Calculated properties

r2SCAN+rVV10 predicts that C8H7ClFNO (Cc, No. 9) has an E_hull of 285 meV per atom, a cohesive energy (E_coh) of 4.92 eV per atom and a density ρ of 1.59 g/cc.
r²SCAN predicts that RhRu4V5 (P4/mmm, No. 123) has a bulk resistivity times mean free path along the axis where the product is largest of 12.0 ×10⁻¹⁶ Ω m² and a spin polarization of the current of 26 %.